Calculated properties

* bare W(110), surface W atom (bonded to 10 W, and to I of the adsorbate; level with the adsorbate-free surface's top heavy atom; one of 2 alike) beside reacted HI (split into I (on W) and H (on W)), coverage 0.88 per nm²: r²SCAN+rVV10 (remark: other products may be lower) shortest W–W bond length 2.70 Å, W-W bond length (max) 3.22 Å, W–I(ads) bond length 2.83 Å